Simulation summary

| Formula | System | Method | Remark | Ir 4f7/2 binding energy (referenced to the Fermi level, calibrated to one measured line) [eV] | XPS chemical shift of Ir 4f7/2 from the substrate component [eV] |
|---|---|---|---|---|---|
| Ir(111), with a quarter layer of O in fcc hollows (2×2) | surface Ir atom (bonded to 9 Ir, and to Cl of the adsorbate; 1.2 Å below the adsorbate-free surface's top heavy atom; one of 2 alike) beside reacted GaCl3 (split into Cl2Ga (on Ir) and Cl (on Ir)), coverage 0.98 per nm² | PBEsol ΔSCF on r2SCAN+rVV10 geometries | its lab check passed, but had no case like this; other products may be lower | 60.46 | -0.35 |